compound, system, method, remark, result
"initially bare monoclinic HfO2(-111), then modified (O replaced by 2 Cl: 0.8 per nm²)", "recoil ejection of HfCl from the surface, kick along the outward normal to the group HfCl as a whole with ligands that it shared with its neighbours, which has 6 Hf-O and 1 Cl-Hf bonds to the surface and whose Hf lies 2.45 Å below the highest atom, 1.31 nm² cell at 0 K", RPBE on r2SCAN geometries, not checked against measurements, rigid separation energy of neutral HfCl from the surface (no atoms relaxed) 18.88 eV
"Si(100)(2×1) with every dimer capped by NH2 on one atom and H on the other, the NH2 groups all on the same side of the row", "recoil ejection of Si from the surface, Si launched straight out along the surface normal, 4×Si-Si bonds, 3.49 Å under the highest atom, A = 1.18 nm², T = 0 K", PBEsol on r2SCAN geometries, the same calculation in r2SCAN missed its lab check on differences between elements' cohesive energies, neutral Si removal energy at frozen geometry 8.99 eV